formula & system & theory & remark & ¹⁷O quadrupole coupling constant (C_Q) [MHz] & EFG asymmetry parameter η \\
\hline
low-density non-crystalline InGaZnO₄ (mass density 5.53 g/cm³) & O atom (bonded to 3 In and 1 Zn; 3.23 Å from the defect) at an O vacancy (charge 0; the missing O was bonded to 2 In and 1 Zn; nearest metals In at 1.6 Å, In at 1.9 Å, Zn at 3.4 Å, Zn at 3.4 Å and Zn at 3.5 Å) & r2SCAN meta-GGA & such values missed their lab check; a learned potential made the glass & -1.44 & 0.45 \\